{"compound": "CoH(PF₃) on the mixed aluminum/cobalt-terminated CoAl (110) surface", "method": "rev-vdW-DF2", "remark": "a ligand is bound by another atom than usual; the program warned about an electronic state; some starts fell apart, so it may be short-lived", "d(Co–H) in the adsorbate [Å]": 1.69}